r²SCAN predicts that zinc blende GaN with Mg on 25% of the cation sites and Ta on 12.5% of the cation sites (stress-free, one quasi-random Ga30Mg12Ta6N48 cell) (remark: not checked against measurements) has an energy relative to the wurtzite-type (B4) structure of 62.0 meV per formula unit.
r²SCAN gives layered hexagonal (held flat) Al0.75Sc0.25N with Ti on 18.8% of the cation sites and compensating vacancies on 6.25% of the cation sites (stress-free, one quasi-random Al24Sc12Ti9N48 cell) (remark: not checked against measurements) an energy relative to the wurtzite-type (B4) structure of 25.3 meV per formula unit.
r²SCAN+rVV10 gives layered hexagonal AlN (layers constrained to be planar) co-doped with 8.33% Zn on the cation sublattice and 8.33% O on the anion sublattice (stress-free, one quasi-random Al44Zn4N44O4 cell) (remark: not checked against measurements) an energy relative to the wurtzite-type (B4) structure of 224.5 meV per formula unit.
r²SCAN gives O-doped zinc-blende AlN with 12.5% anion substitution and compensating cation vacancies on 4.17% of cation sites (stress-free, Al46N42O6 cell) (remark: not checked against measurements) an energy relative to the wurtzite-type (B4) structure of 51.5 meV per formula unit.
r²SCAN predicts that B3 (zinc blende) Al0.67Sc0.33N containing 6.25 at.% substitutional Zn (cation-site basis) and 2.08% compensating V_N (N-site basis) (stress-free, one quasi-random Al29Sc16Zn3N47 cell) (remark: not checked against measurements) has an energy relative to the wurtzite-type (B4) structure of 111.8 meV per formula unit.
LDA gives AlN:Hf with compensating cation vacancies, layered hexagonal with the layers fixed flat, cation-site fractions 12.5% Hf and 4.17% vacant (stress-free, one quasi-random Al40Hf6N48 cell) (remark: not checked against measurements) an energy relative to the wurtzite-type (B4) structure of 100.2 meV per formula unit.
PBEsol gives layered hexagonal phase of AlN with an indium cation fraction of 16.7%, constrained to stay flat (stress-free, one quasi-random Al40In8N48 cell) (remark: not checked against measurements) an energy relative to the wurtzite-type (B4) structure of 279.3 meV per formula unit.
LDA gives Ca-Hf codoped zincblende GaN with 16.7% and 16.7% of the cations replaced, respectively (stress-free, one quasi-random Ga32Ca8Hf8N48 cell) (remark: not checked against measurements) an energy relative to the wurtzite-type (B4) structure of 43.3 meV per formula unit.
LDA predicts that Ga-substituted Al0.75Sc0.25N in the rocksalt structure (Ga cation-site fraction 33.3%) (stress-free, one quasi-random Al20Ga16Sc12N48 cell) (remark: the same calculation in r2SCAN+rVV10 missed its lab check) has an energy relative to the wurtzite-type (B4) structure of 242.2 meV per formula unit.
PBEsol predicts that In-substituted Al0.83Sc0.17N in the rocksalt structure (In cation-site fraction 16.7%) (stress-free, one quasi-random Al32Sc8In8N48 cell) (remark: the same calculation in r2SCAN+rVV10 missed its lab check) has an energy relative to the wurtzite-type (B4) structure of 240.3 meV per formula unit.
LDA predicts that zincblende GaN with 6.25% Hf and 2.08% charge-compensating vacancies on the cation sublattice (stress-free, one quasi-random Ga44Hf3N48 cell) (remark: not checked against measurements) has an energy relative to the wurtzite-type (B4) structure of 20.2 meV per formula unit.
LDA gives GaN with dual cation substitution by Zn (16.7%) and Zr (16.7%) in the layered-hexagonal (h-BN-type) phase, layers held planar (stress-free, one quasi-random Ga32Zn8Zr8N48 cell) (remark: not checked against measurements) an energy relative to the wurtzite-type (B4) structure of 269.2 meV per formula unit.
HSE06 on r²SCAN+rVV10 geometries predicts that zinc blende Al0.67Sc0.33N with Ga on 25% of the cation sites (stress-free, one quasi-random Al20Sc16Ga12N48 cell) (remark: not checked against measurements) has an energy relative to the wurtzite-type (B4) structure of 89.6 meV per formula unit.
r²SCAN predicts that layered hexagonal (held flat) Al0.67Sc0.33N with Mg on 12.5% of the cation sites and compensating vacancies on 4.17% of the N sites (stress-free, one quasi-random Al26Sc16Mg6N46 cell) (remark: not checked against measurements) has an energy relative to the wurtzite-type (B4) structure of 20.6 meV per formula unit.
LDA gives layered hexagonal (held flat) Al0.67Sc0.33N with B on 12.5% of the cation sites (stress-free, one quasi-random Al26Sc16B6N48 cell) (remark: not checked against measurements) an energy relative to the wurtzite-type (B4) structure of 181.7 meV per formula unit.
PBEsol predicts that rock salt Al0.75Sc0.25N with B on 2.08% of the cation sites (stress-free, one quasi-random Al35Sc12BN48 cell) (remark: the same calculation in r2SCAN+rVV10 missed its lab check) has an energy relative to the wurtzite-type (B4) structure of 87.9 meV per formula unit.
r²SCAN+rVV10 gives rock salt Al0.67Sc0.33N with B on 2.08% of the cation sites (stress-free, one quasi-random Al31Sc16BN48 cell) (remark: this method missed its lab check) an energy relative to the wurtzite-type (B4) structure of 111.9 meV per formula unit.
HSE06 on r²SCAN+rVV10 geometries gives zinc blende AlN with Dy on 16.7% of the cation sites (stress-free, one quasi-random Al40Dy8N48 cell) (remark: not checked against measurements) an energy relative to the wurtzite-type (B4) structure of 81.9 meV per formula unit.
r²SCAN+rVV10 gives AlN held in the flat h-BN-type structure with 33.3% cation substitution by scandium arranged as complete [0001] columns (stress-free, Al32Sc16N48 cell) (remark: not checked against measurements) an energy relative to the wurtzite-type (B4) structure of 108.5 meV per formula unit.
PBEsol predicts that layered hexagonal phase of GaN with an erbium cation fraction of 33.3%, constrained to stay flat (stress-free, one quasi-random Ga32Er16N48 cell) (remark: not checked against measurements) has an energy relative to the wurtzite-type (B4) structure of 227.2 meV per formula unit.
HSE06 on r²SCAN+rVV10 geometries gives layered hexagonal (held flat) Al0.67Sc0.33N with Lu on 12.5% of the cation sites (stress-free, one quasi-random Al26Sc16Lu6N48 cell) (remark: not checked against measurements) an energy relative to the wurtzite-type (B4) structure of 72.7 meV per formula unit.
LDA predicts that zinc blende AlN doped with 8.33% In on the cation sites (stress-free, one quasi-random Al44In4N48 cell) (remark: not checked against measurements) has an energy relative to the wurtzite-type (B4) structure of 24.0 meV per formula unit.
r²SCAN+rVV10 predicts that B3 (zinc blende) GaN containing 12.5 at.% substitutional Zn (cation-site basis) and 4.17% compensating V_N (N-site basis) (stress-free, one quasi-random Ga42Zn6N46 cell) (remark: not checked against measurements) has an energy relative to the wurtzite-type (B4) structure of 31.7 meV per formula unit.
r²SCAN predicts that zinc blende GaN doped with 25% Yb on the cation sites (stress-free, one quasi-random Ga36Yb12N48 cell) (remark: not checked against measurements) has an energy relative to the wurtzite-type (B4) structure of 68.7 meV per formula unit.